step in which adsorbed WO(CH3)F3 and adsorbed H react to give adsorbed WOF3 and adsorbed CH4 on W(110) by harmonic transition-state theory on rev-vdW-DF2 (remark: this method missed its lab check on barriers) -> log10 of the forward rate coefficient in s⁻¹ per surface site at 200 °C, for unit coverages of the reactants 0.5, log10 of the forward rate coefficient in s⁻¹ per surface site at 300 °C, for unit coverages of the reactants 2.9, log10 of the forward rate coefficient in s⁻¹ per surface site at 400 °C, for unit coverages of the reactants 4.5, lg(k_rev/s⁻¹) at 300 °C, site-normalised, unit coverages -1.9
CH2NH* dissociation to CHNH* + H* at the (111) surface of rhodium by harmonic transition-state theory on RPBE//rev-vdW-DF2 -> log10 of the forward rate coefficient in s⁻¹ at 200 °C 8.8, log10 of the forward rate coefficient in s⁻¹ at 300 °C 9.6, log10 of the forward rate coefficient in s⁻¹ at 400 °C 10.1, lg(k_rev/s⁻¹) at 300 °C, site-normalised, unit coverages 6.9, reactive sticking coefficient at 300 °C (log10) -1.6